DFT results

Sr2Ir2GaSi (space group P4mm) by SCAN -> average DOS within approximately ±0.4 eV of the Fermi level 0.447 states/eV per atom
Cu2Al3 (space group P-3m1), Sn_Cu, site fraction 1/12 by r2SCAN -> average DOS within approximately ±0.4 eV of the Fermi level 0.264 states/eV per atom